Calculations on MoO2Cl2 adsorbed on a full inhibitor layer of benzenethiol (bound by PhSH → C6H5S* + ½ H2; 2.8 per nm²) on clean TiN(100) surface (cell footprint 1.78 nm², gas pressure set to 10 Pa) with transition-state theory on rev-vdW-DF2//r2SCAN+rVV10 (remark: not checked against measurements; with estimated vibrations) yield a log10 of the equilibrium fractional coverage of the molecular (non-dissociated) precursor state at 400 °C, ignoring its reactions of -7.4.